First-principles data

rev-vdW-DF2 predicts that the band of the O-C stretch of CH3 bonded to O (mixed with the Hf-O stretch of O bonded to C and Hf; the higher in wavenumber of 2 such; one mode per cell) at the reacting site after the step O-Hf(OMe)3* + H2O → O-Hf(OH)(OMe)2* + MeOH (earlier: Hf(OMe)4 monomer binds at O-H and loses OMe as MeOH) on OH-terminated α-cristobalite SiO2(101) with 4.9 single Si-OH groups per nm² (in-plane cell area of 1.6 nm²) (remark: the product may have lower forms) has an avg. bond length (stretching bonds) of 1.404 Å.